First-principles data

According to PET-OMat-S (machine-learned potential), MnFePt2Ni4 in Pmm2, no. 25 has a shear modulus (Hill average) of 90.71 GPa, a Young's modulus (Hill average) of 205.1 GPa, a Poisson's ratio (Hill average) of 0.131, a longitudinal speed of sound in a polycrystal of 4.174 km/s, a transverse speed of sound in a polycrystal of 2.721 km/s and an elastic Debye temperature of 383.0 K. According to B1WC, CaPS3 in R-3, no. 148 has a theoretical smallest direct gap of 3.932 eV.